Within HSE06 on r²SCAN geometries, a Zn atom (bonded to 3 O; 2.38 Å from the defect) at interstitial H (charge +1; as a hydroxyl; nearest metals Zn at 2.4 Å, Ga at 2.5 Å, Zn at 2.7 Å, Zn at 3.3 Å and Zn at 3.3 Å) in a-InGaZnO4 (low density, 4.75 g/cc) (remark: such values missed their lab check; a learned potential made the glass; includes a lasting rearrangement of the glass) is found to have a quadrupole coupling C_Q of ⁶⁷Zn of 46.0 MHz. A Zn atom (bonded to 4 O at 1.94 to 2.14 Å) in amorphous oxide with a metal composition of In:Ga:Zn = 1:1:4 (defect-free, quenched sample 2) was studied in LAK on r²SCAN geometries (remark: such values missed their lab check; a learned potential made the glass), where its quadrupole coupling C_Q of ⁶⁷Zn equals 34.1 MHz. A Zn atom (bonded to 4 O; 3.48 Å from the defect) at an O vacancy holding one H (charge -1; as H on metal; the missing O was bonded to 2 In and 1 Zn; nearest metals In at 1.9 Å, Zn at 2.1 Å, In at 2.2 Å, In at 3.2 Å and Zn at 3.6 Å) in amorphous In-Zn oxide (In:Zn = 1:1) was studied in HSE06 on r²SCAN geometries (remark: such values missed their lab check; a learned potential made the glass; the structure isn't a minimum in HSE06; it may ionize in a larger cell; metals trap two of the electrons, and in HSE06 such forms are almost never as stable as charge +1), where its quadrupole coupling C_Q of ⁶⁷Zn equals 12.1 MHz. Within LAK on r²SCAN geometries, a Zn atom (bonded to 4 O; to 5 O without the defect; 3.59 Å from the defect) at an O vacancy holding one H (charge +1; as H on metal; the missing O was bonded to 1 Ga and 3 Zn; nearest metals Zn at 1.7 Å, Zn at 1.8 Å, Zn at 2.6 Å, Ga at 3.2 Å and Ga at 3.2 Å) in Ga-Zn-O in the amorphous phase (Ga:Zn at. ratio 1:1) (remark: such values missed their lab check; a learned potential made the glass; includes a lasting rearrangement of the glass) is found to have a quadrupole coupling C_Q of ⁶⁷Zn of 20.6 MHz. A Zn atom (bonded to 4 O at 1.90 to 2.12 Å) in amorphous oxide with a metal composition of In:Ga:Zn = 2:1:2 (defect-free, quenched sample 4) was studied in HSE06 on r²SCAN geometries (remark: such values missed their lab check; a learned potential made the glass), where its quadrupole coupling C_Q of ⁶⁷Zn equals 22.5 MHz. A Zn atom (bonded to 4 O at 1.88 to 2.07 Å) in amorphous In-Ga-Zn oxide (In:Ga:Zn = 1:1:2) (defect-free, quenched sample 2) was studied in HSE06 on r²SCAN geometries (remark: such values missed their lab check; a learned potential made the glass), where its quadrupole coupling C_Q of ⁶⁷Zn equals 23.7 MHz. Within r²SCAN, a Zn atom (bonded to 5 O; to 4 O without the defect; 2.75 Å from the defect) at interstitial H (charge +1; as a hydroxyl; nearest metals Zn at 2.4 Å, Zn at 2.5 Å, In at 2.6 Å, Zn at 2.7 Å and Zn at 3.0 Å) in amorphous oxide with a metal composition of In:Ga:Zn = 1:3:2 (remark: such values missed their lab check; a learned potential made the glass) is found to have a quadrupole coupling C_Q of ⁶⁷Zn of 29.6 MHz and a field-gradient asymmetry η of 0.35. A Zn atom (bonded to 4 O; to 5 O without the defect; 2.69 Å from the defect) at interstitial H (charge -1; as a hydroxyl; nearest metals Zn at 2.2 Å, Zn at 2.3 Å, In at 2.5 Å, In at 2.6 Å and In at 2.6 Å) in amorphous In-Zn oxide (In:Zn = 1:3) was studied in HSE06 on r²SCAN geometries (remark: such values missed their lab check; a learned potential made the glass; it may ionize in a larger cell; metals trap two of the electrons, and in HSE06 such forms are almost never as stable as charge +1; includes a lasting rearrangement of the glass), where its quadrupole coupling C_Q of ⁶⁷Zn equals -10.3 MHz. A Zn atom (bonded to 3 O; to 4 O without the defect; 1.60 Å from the defect) at an O vacancy (charge 0; the missing O was bonded to 4 Zn; nearest metals Zn at 1.6 Å, Zn at 1.7 Å, Zn at 1.8 Å, Zn at 1.9 Å and Zn at 2.7 Å) in amorphous oxide with a metal composition of In:Ga:Zn = 1:3:6 was studied in LAK on r²SCAN geometries (remark: such values missed their lab check; a learned potential made the glass), where its quadrupole coupling C_Q of ⁶⁷Zn equals 15.9 MHz. Within HSE06 on r²SCAN geometries, a Zn atom (bonded to 5 O; 3.89 Å from the defect) at an O vacancy holding one H (charge +1; as H on metal; the missing O was bonded to 1 In and 3 Zn; nearest metals Zn at 1.9 Å, Zn at 2.0 Å, In at 2.4 Å, Zn at 2.8 Å and Zn at 3.1 Å) in amorphous In-Zn oxide (In:Zn = 1:5) (remark: such values missed their lab check; a learned potential made the glass) is found to have a quadrupole coupling C_Q of ⁶⁷Zn of 21.3 MHz.